Computed values

Within PBEsol on HSE06 geometries, a regular As-As bond with added H (charge +1; 1.4 Å into the In0.5Ga0.5As from the interface; nearest its centre are H at 0.6 Å, As at 1.9 Å and As at 2.3 Å) in a stack of Al₂O₃ film on the As-terminated In₀.₅Ga₀.₅As(001) substrate (remark: atoms' shifts narrowly missed their lab check; one small model of the interface; the alloy is an ordered stand-in) is found to have a defect-induced initial-state O 1s core-level shift for one atom 4.1 Å from the defect center of 0.15 eV, a defect-induced initial-state O 1s core-level shift for one atom 4.3 Å from the defect center of 0.22 eV, a defect-induced initial-state O 1s core-level shift for one atom 4.7 Å from the defect center of 0.20 eV, a defect-induced initial-state As 3d core-level shift for one atom 4.8 Å from the defect center of 0.91 eV, a defect-induced initial-state Al 2p core-level shift for one atom 5.2 Å from the defect center of 0.16 eV and a defect-induced initial-state Al 2p core-level shift for one atom 6.0 Å from the defect center of 0.27 eV.

Within PBEsol on r2SCAN geometries, Rh diffusion via vacancies in orthorhombic titanium silicide (TiSi₂) (space group Fddd) (substituting for Ti, as a complex with a vacant Ti site, axes ordered a < b < c) (remark: the same calculation in r2SCAN missed its lab check; an upper bound) is found to have a Q at fixed vacancy concentration of 3.69 eV.

Within a mean-field microkinetic model on rev-vdW-DF2 (worse than guessing on published processes), thermal ALD of PtSi on Si-terminated PtSi(011) (b < a < c setting) using PtF₆ followed by SiH₂I₂ (doses: 10 Pa for 2 s then 100 Pa for 10 s, with 5 s purges) (remark: this model missed its lab check; saturation is unsure, as dense layers rebuild the surface; no growth of PtSi, with solid PtF4 favoured; that may be false, as this functional puts deposition too far uphill) is found to have a net growth per cycle (GPC) of Pt at 100 °C of 0.00 atoms/nm² and a net growth per cycle (GPC) of Si at 100 °C of 0.00 atoms/nm².

an isolated neutral H–Co atom pair (lowest-energy state found, zero impact parameter, as a function of c.m. collision energy) was studied in scalar-relativistic LDA (remark: not checked against measurements), where its minimum internuclear distance at a collision energy of 1 eV equals 0.978 Å, its minimum internuclear distance at a collision energy of 3 eV equals 0.912 Å, its minimum internuclear distance at a collision energy of 10 eV equals 0.772 Å, its minimum internuclear distance at a collision energy of 30 eV equals 0.603 Å, its minimum internuclear distance at a collision energy of 100 eV equals 0.4215 Å and its minimum internuclear distance at a collision energy of 300 eV equals 0.2814 Å.